First-principles data

- Mg_4 on unpassivated Si(100) p(2×2) (buckled-dimer reconstruction), lowest-energy geometry found, no chemical reaction with the support: PBEsol (remark: the same calculation in r2SCAN+rVV10 missed its lab check; may include a change of the surface itself) −E<sub>form</sub> per atom of the adsorbed cluster, relative to isolated adatoms (positive = stable) 0.13 eV, reaction energy for cluster(N) → cluster(N−1) + isolated adatom, all adsorbed 0.49 eV
- Mn_2/β-Si<sub>3</sub>N<sub>4</sub>(10-10), NH<sub>2</sub> density 4.5 nm⁻², NH density 4.5 nm⁻², lowest-energy geometry found, no chemical reaction with the support: rev-vdW-DF2 (remark: the same calculation in r2SCAN+rVV10 missed its lab check) −E<sub>form</sub> per atom of the adsorbed cluster, relative to isolated adatoms (positive = stable) 0.42 eV, reaction energy for cluster(N) → cluster(N−1) + isolated adatom, all adsorbed 0.84 eV, E<sub>bind</sub> per atom, free-atom reference (positive = stable) 1.03 eV